Simulation summary

crystal & symmetry & case & functional & remark & result \\
\hline
wurtzite AlN with Ge on 6.25% of the cation sites and compensating vacancies on 2.08% of the cation sites & - & stress-free, one quasi-random Al44Ge3N48 cell & r2SCAN+rVV10 & - & density 3.449 g/cm³; effective polar phonon frequency (perpendicular to c) 663 cm-1; effective polar phonon frequency (along c) 577 cm-1 \\
Ta2N & P-3m1 & randomly placed S atoms on N sites, 12.1 per 100 lattice sites, or 36% of the N sites & DFT-PBEsol & - & density 14.7 g/cm³; volume change from the perfect crystal with as many sites (uncertain by 0.5 points or more) 9.3 % \\
polar orthorhombic (Pca21) ZrO2 with Sb on 12.5% of the cation sites and compensating vacancies on 3.12% of the O sites & - & stress-free, one quasi-random Zr28Sb4O62 cell & r2SCAN+rVV10 & - & density 6.023 g/cm³; effective polar phonon frequency 265 cm-1 \\
Hf$_{0.5}$Zr$_{0.5}$O$_2$, tetragonal, S.G. P42/nmc & - & film constrained in plane to the (101) net of the polar phase, biaxially strained by +3%, own lowest-energy orientation, alloy modeled by one Hf$_{16}$Zr$_{16}$O$_{64}$ SQS & r2SCAN+rVV10 & the tetragonal cell is distorted, and is tetragonal only on average & density 8.132 g/cm³; effective polar phonon frequency 272 cm-1 \\